Calculated properties

WC-type MoC, under 12 GPa pressure | MS2 | in-plane ρ0 × λ (⊥ c) 16.00 10⁻¹⁶ Ω m² | ρλ along the c-axis 19.27 10⁻¹⁶ Ω m²
Al3Ni [I4/mmm] | PBE | in-plane ρ0 × λ (⊥ c) 7.116 10⁻¹⁶ Ω m² | ρλ along the c-axis 7.638 10⁻¹⁶ Ω m²
RhBi [P63/mmc], on the lattice of PtBi | PBE | in-plane ρ0 × λ (⊥ c) 8.823 10⁻¹⁶ Ω m² | ρλ along the c-axis 9.960 10⁻¹⁶ Ω m²
Al2Cr [P6/mmm] | PBEsol | in-plane ρ0 × λ (⊥ c) 9.921 10⁻¹⁶ Ω m² | ρλ along the c-axis 15.40 10⁻¹⁶ Ω m²
Zr2Zn [I4/mmm] | PBEsol | in-plane ρ0 × λ (⊥ c) 8.728 10⁻¹⁶ Ω m² | ρλ along the c-axis 11.75 10⁻¹⁶ Ω m²
Mo2Ti [I4/mmm] | PBEsol | in-plane ρ0 × λ (⊥ c) 5.992 10⁻¹⁶ Ω m² | ρλ along the c-axis 14.22 10⁻¹⁶ Ω m²
NbNiCuAl [P4mm] | PBE | in-plane ρ0 × λ (⊥ c) 5.896 10⁻¹⁶ Ω m² | ρλ along the c-axis 10.35 10⁻¹⁶ Ω m²
3R-NbSe2 | PBE+D3(BJ) | in-plane ρ0 × λ (⊥ c) 11.62 10⁻¹⁶ Ω m² | ρλ along the c-axis 60.79 10⁻¹⁶ Ω m²